First-principles data

Co₅Mn₆Ni (001) surface (Immm), slab thickness = 6.0 Å; HSE06 (remark: doubtful: it includes the strain energy of another functional's geometry); surface formation energy 1.2 J m-2
Sc2CS (P63/mmc), (11-20) surface, 8.5 Å film; r2SCAN+rVV10; surface formation energy 2.0 J m-2
Gd2Au2Sn (P4/mbm), (100) surface, 3.9 Å film; WC (remark: doubtful: it includes the strain energy of another functional's geometry); surface formation energy 1.2 J m-2
CoPdTi₂ (110) surface (P4/mmm), slab thickness = 7.9 Å; PBEsol; surface formation energy 2.1 J m-2
CuPtSb (010) surface (Cmce), slab thickness = 12.0 Å; PBEsol; surface formation energy 1.0 J m-2
Ag₂InO₄Sc (101̄0) surface (P3̄m1), slab thickness = 11.2 Å; TM (remark: doubtful: it includes the strain energy of another functional's geometry); surface formation energy 0.9 J m-2
CrB-type vanadium monoboride (100) surface, slab thickness = 4.5 Å; LDA; surface formation energy 5.0 J m-2
Ca₄ClIN₂ (112̄0) surface (R3̄m), slab thickness = 5.5 Å; r2SCAN; surface formation energy 0.9 J m-2
AuPdSb₂ (101̄0) surface (P3̄m1), slab thickness = 14.7 Å; MACE-MPA-0 (machine-learned potential); surface formation energy 0.5 J m-2
CePt (110) surface (Cmcm), slab thickness = 3.6 Å; PBEsol; surface formation energy 1.4 J m-2
In₃Mg₄ (001) surface (Immm), slab thickness = 11.1 Å; MACE-MPA-0 (machine-learned potential); surface formation energy 0.6 J m-2
Al₄InN₂P₃ (112̄0) surface (R3m), slab thickness = 3.6 Å; HSE06; surface formation energy 0.5 J m-2
PtSbSe (110) surface (Pmn2₁), slab thickness = 9.6 Å; PBEsol; surface formation energy 0.5 J m-2
TaWMo2 (P4/mmm), (110) surface, 6.7 Å film; HSE06 (remark: doubtful: it includes the strain energy of another functional's geometry); surface formation energy 3.5 J m-2
Al₃CoCuNi (110) surface (P4mm), slab thickness = 6.1 Å; HSE06 (remark: doubtful: it includes the strain energy of another functional's geometry); surface formation energy 1.6 J m-2
CoMn₂Zn (110) surface (P4mm), slab thickness = 6.0 Å; PBEsol; surface formation energy 2.6 J m-2
AuIn₆Pd₅ (001) surface (P2/m), slab thickness = 20.9 Å; PET-OMAD-S (machine-learned potential) (remark: doubtful); surface formation energy 0.8 J m-2
silver metaborate (110) surface (I4̄2d), slab thickness = 4.9 Å; r2SCAN; surface formation energy 0.3 J m-2
AuNi₃Sb₈ (0001) surface (R3̄), slab thickness = 10.9 Å; BEEF-vdW (remark: doubtful: it includes the strain energy of another functional's geometry); surface formation energy 1.0 J m-2
Cu2HfSSe2 (C2/m), (001) surface, 13.3 Å film; r2SCAN+D3(BJ) (remark: doubtful: it includes the strain energy of another functional's geometry); surface formation energy 0.6 J m-2
MoTi (010) surface (Pmmn), slab thickness = 14.1 Å; PET-OMAD-S (machine-learned potential); surface formation energy 2.7 J m-2
NiAgAl3 (R3m), (11-20) surface, 8.5 Å film; BEEF-vdW (remark: doubtful: it includes the strain energy of another functional's geometry); surface formation energy 1.2 J m-2
CoSi₂Ti₂ (100) surface (P4/mbm), slab thickness = 8.8 Å; r2SCAN; surface formation energy 2.4 J m-2
ordered ZnS₀.₂₅Se₀.₇₅ (010) surface (Cm), slab thickness = 3.9 Å; HSE06; surface formation energy 0.3 J m-2